First-principles data

In₃Cu₃Sb₂ (space group Pmm2) by PET-OMat-S (machine-learned potential) (remark: without LO-TO splitting) => ω_max(Γ) 212 cm⁻¹
CdZnO₂ (space group P4̄m2), +0.75% uniaxial strain along [100] by DFT-LDA => V/N 13.4 Å³ per atom
CuAg2TeS3Cl (space group Cm) by SevenNet-0+D3(BJ) (machine-learned potential) => V/N 22.1 Å³ per atom
HfVSe₄ (space group Cmmm), +2% uniaxial strain along [100] by DFT (PBEsol) => V/N 22.9 Å³ per atom
W₄SSe₇ (space group P3m1), +3.6% uniaxial strain along [1-100] by PBE+D3(BJ) => V/N 20.0 Å³ per atom
TiWSn4 (space group Fdd2) by DFT (PBEsol) => DOS within ~0.4 eV of E_F 0.575 states/eV per atom
In₂Ga₃PAs₄ (space group R3m), at 2 GPa by DFT (PBEsol) => V/N 23.6 Å³ per atom
CdSn₃O₄, nanosheet by DFT (PBEsol) (remark: doubtful) => ionization potential (IP) 4.51 eV
Mo₂S₃Se, nanosheet, +2% biaxial strain in its plane by DFT (PBE) => hole conductivity effective mass (directional harmonic mean) 2.187 m0, E(ε) − E(0) 10.48 meV/atom, average in-plane stress σ_2D (+ tensile, − compressive) 2.875 N/m
iron digermanide (FeGe₂) (space group Fmmm) by MACE-MPA-0 (machine-learned potential) => V/N 14.6 Å³ per atom
Sc₂YBAs₄ (space group Pmmm), at 5 GPa by RPBE => DOS within ~0.2 eV of E_F 0.336 states/eV per atom
PbGe₂Si₅ (space group R3m) by SevenNet-0 (machine-learned potential) => Hill-averaged shear modulus G_H 9.56 GPa, E_VRH 27.12 GPa, C11 88.51 GPa, C12 40.45 GPa, C13 41.22 GPa, C33 80.76 GPa